r2SCAN+rVV10 run on CdIn2SnP4 (I-4) finished: density = 4.79 g/cm³, energy above competing phases = 7 meV/atom, cohesive energy = 3.28 eV/atom
DFT (r2SCAN) run on N2 O2 Rb1 Sc1 Zr2 (P6_3mc) finished: density = 5.80 g/cm³, energy above competing phases = 80 meV/atom, cohesive energy = 6.32 eV/atom, states at Fermi level = 0.07 per eV per atom
r2SCAN+rVV10 run on Se1 Ta3 (P4/nmm) finished: density = 13.80 g/cm³, energy above competing phases = -7 meV/atom, cohesive energy = 7.34 eV/atom, states at Fermi level = 0.61 per eV per atom
DFT (r2SCAN) run on B16 Cd2 Pb1 Ti10 (P3m1) finished: density = 5.87 g/cm³, energy above competing phases = 30 meV/atom, cohesive energy = 6.11 eV/atom, states at Fermi level = 0.23 per eV per atom
DFT (r2SCAN) run on Cu11O3 (I-4m2) finished: density = 7.38 g/cm³, energy above competing phases = 115 meV/atom, cohesive energy = 3.88 eV/atom, states at Fermi level = 0.24 per eV per atom
DFT (r2SCAN) run on Bi1 K2 O6 Pa1 (Pm-3m) finished: density = 6.55 g/cm³, energy above competing phases = 36 meV/atom, cohesive energy = 5.03 eV/atom
DFT (r2SCAN) run on Au3 K2 Te3 (R32) finished: density = 6.14 g/cm³, energy above competing phases = 62 meV/atom, cohesive energy = 2.89 eV/atom, states at Fermi level = 0.18 per eV per atom
r2SCAN+rVV10 run on magnesium peroxide (Pnnm) finished: density = 3.28 g/cm³, energy above competing phases = 138 meV/atom, cohesive energy = 4.41 eV/atom [observed: MgO2 (Pa-3): density 3.3 g/cm³, cohesive energy 303.6 kcal/mol (single crystal, atomization enthalpy at 298.15 K)]